First-principles data

formula & symmetry & case & functional & remark & surface energy [J/m²] & experiment \\
\hline
Nb$_{5}$Ge(010) surface & Cmmm & 6.8 Å thick film & r2SCAN & - & 2.7 & - \\
orthorhombic BiF$_{3}$(100) surface & - & 16.3 Å thick film & r2SCAN+D4 & - & 0.7 & - \\
Ba2Au6AgZn & C2/m & (010) surface, 10.3 Å film & PBEsol & - & 0.7 & - \\
Y$_{2}$PbTe$_{4}$(001) surface & C2/m & 13.6 Å thick film & r2SCAN & doubtful: it includes the strain energy of another functional's geometry & 0.7 & - \\
Li5CuO4 & P-1 & (100) surface, 9.9 Å film & PBEsol & - & 0.6 & - \\
Zr & Fm-3m & (110) surface, 7.9 Å film & PBEsol+SOC & - & 1.8 & Zr (α (hcp), P63/mmc): mean surface energy 1.9 J/m² \\
TaIrO$_{4}$(001) surface & C2/m & 12.7 Å thick film & HSE06 & - & 1.2 & - \\
Pb$_{2}$Sn$_{4}$S$_{3}$Se$_{3}$(110) surface & P2/m & 10.8 Å thick film & vdW-DF2 & doubtful: it includes the strain energy of another functional's geometry & 0.3 & - \\
W$_{2}$Mo$_{13}$(100) surface & P$\bar{1}$ & 10.2 Å thick film & MACE-MPA-0 (machine-learned potential) & - & 3.1 & - \\
In4P3As & R3m & (11-20) surface, 8.4 Å film & HSE06 & - & 0.6 & - \\
AgCo2NiF8 & Cmmm & (100) surface, 9.9 Å film & PBEsol & not the ground state & 0.7 & - \\
Sc$_{3}$PtNi$_{2}$(101) surface & P4/mmm & 12.0 Å thick film & PBEsol & - & 1.9 & - \\
Y$_{5}$AsSb$_{4}$(100) surface & I4/mmm & 4.3 Å thick film & HSE12 & doubtful: it includes the strain energy of another functional's geometry & 1.0 & - \\
CsKPdH2 & I4mm & (110) surface, 6.0 Å film & HSE06 & - & 0.1 & - \\
Ag$_{5}$BiTe$_{6}$(010) surface & C2/m & 6.2 Å thick film & HSE06 & doubtful: it includes the strain energy of another functional's geometry & 0.4 & - \\
IrRhIn$_{2}$(110) surface & Fm$\bar{3}$m & 6.8 Å thick film & r2SCAN+SOC & - & 1.2 & - \\
InAlBP$_{3}$(110) surface & Pmn2$_{1}$ & 10.5 Å thick film & r2SCAN & - & 1.0 & - \\
Cs$_{4}$KH$_{5}$(11$\bar{2}$0) surface & R$\bar{3}$m & 6.5 Å thick film & GAM & doubtful: it includes the strain energy of another functional's geometry & 0.2 & - \\
Ca$_{3}$CrN$_{3}$(001) surface & Cmcm & 5.0 Å thick film & PET-OMat-S (machine-learned potential) & - & 0.6 & - \\
Al & P4132 & (001) surface, 5.2 Å film & r2SCAN & - & 0.9 & Al (Fm-3m): mean surface energy 0.98 J/m² (crystal-vapor) \\
Pb$_{2}$STe(11$\bar{2}$0) surface & R3m & 12.8 Å thick film & PBEsol & - & 0.3 & - \\
KEuPdO$_{3}$(100) surface & C2/m & 12.6 Å thick film & HISS & doubtful: it includes the strain energy of another functional's geometry & 0.7 & - \\
TaTi$_{2}$Si$_{3}$(100) surface & P2/m & 5.6 Å thick film & PET-OMAD-S (machine-learned potential) & - & 1.9 & - \\
HfAlC$_{2}$(110) surface & P4/mmm & 11.3 Å thick film & r2SCAN+SOC & - & 1.3 & - \\
Ti$_{3}$FeIr$_{2}$(101) surface & P4/mmm & 14.0 Å thick film & HSE06 & doubtful: it includes the strain energy of another functional's geometry & 2.9 & - \\
In$_{4}$PAsSb$_{2}$(11$\bar{2}$0) surface & P3m1 & 8.8 Å thick film & HSE06 & doubtful: it includes the strain energy of another functional's geometry & 0.4 & - \\
Pd$_{5}$Ni$_{2}$(100) surface & I4/mmm & 4.0 Å thick film & PBEsol & - & 2.1 & - \\
TaNbMoP$_{3}$(010) surface & Cm & 8.2 Å thick film & HSE03+SOC & doubtful: it includes the strain energy of another functional's geometry & 2.7 & - \\
Ca$_{2}$Pt$_{2}$Pd$_{2}$P$_{3}$(100) surface & I$\bar{4}$m2 & 4.1 Å thick film & optB88-vdW & doubtful: it includes the strain energy of another functional's geometry & 1.3 & - \\
Pt3Si & Pnma & (001) surface, 11.0 Å film & r2SCAN & - & 1.8 & - \\
anti-Ruddlesden-Popper Na$_{4}$OI$_{2}$(100) surface & - & 9.3 Å thick film & HISS & doubtful: it includes the strain energy of another functional's geometry & 0.3 & - \\
CoPdSi$_{4}$(11$\bar{2}$0) surface & R$\bar{3}$m & 7.7 Å thick film & r2SCAN & - & 1.4 & - \\